Simulation summary

| compound | system | method | remark | IR intensity per cell from the dynamic dipole normal to the surface [km/mol] |
|---|---|---|---|---|
| hydroxylated m-HfO$_2$($\bar{1}$11) with 2.3 terminal and 2.3 bridging OH groups per nm² | band of the O-H stretch of hydrogen-bonded OH bonded to two Hf (the higher in wavenumber of 2 such; one mode per cell) at the reacting site after the step O-H* + HfI4 → O-HfI3* + HI, computational cell 1.3 nm² in area | rev-vdW-DF2 | not checked against measurements; the product may have lower forms | 10 |